Crystal	Symmetry	System	Method	Remark	Result
CH3CsN2O	P212121	neutral Cs vacancy, Cs-rich	r2SCAN+rVV10	-	unrelaxed defect formation energy 5.16 eV; Δμ_tot 1 μB
CuGeO3	P21/c	(100) surface, ending in half a plane of O over half a plane of Ge, half a plane of O and O	r2SCAN	-	outward shift δz of outer O atoms with respect to mid-slab -0.12 Å
(100) Cu2O surface	P21/m	outermost layer a half-occupied layer of Cu, subsurface O	r2SCAN	-	surface energy σ 0.49 J m⁻²
cubic pyrochlore Y2Ge2O7	-	Zr incorporated on the Y sublattice (Zr_Y), in the growth environment that most promotes this defect	r2SCAN with HSE06 band edges	further charges may be stable	ΔEf(q = +1) with the Fermi energy at the VBM -2.77 eV; ΔEf(q = 0) with the Fermi energy at the VBM 1.74 eV
rhombohedral B4C	R-3m	interstitial H, in the growth that favours it most	r2SCAN with HSE06 band edges	-	formation energy with the Fermi level at midgap 1.58 eV
(0001) InGaO3 surface	R-3	outermost layer Ga, subsurface 3 O	r2SCAN	-	azimuthally averaged tensile surface stress -4.1 N/m
HfZrO4	Pc	W on Hf's site next to a vacancy of Zr, an ordered alloy	HSE06	some electrons of W_Hf–v_Zr(-7) may be the host's own; W_Hf–v_Zr(-7) may not be converged; some electrons of W_Hf(-3) may be the host's own; v_Zr can rearrange into a lower defect; a level of W_Hf–v_Zr may be missing	pair binding energy (positive means attraction) for W_Hf[3−] + V_Zr[4−] → (W_Hf-V_Zr)[7−] -1.19 eV
AgMg2GaS4	I-42m	H in an interstitial position (H_i)	HSE06	-	(1+/1−) thermodynamic transition level above the valence band edge 2.22 eV; (1+/1−) thermodynamic transition level below the conduction band edge 1.05 eV